Sc on Hf's site in CuScHfS4 in Imma was studied in HSE06, where its E(1−/0) - E_VBM equals 0.01 eV and its E_CBM - E(1−/0) equals 0.89 eV.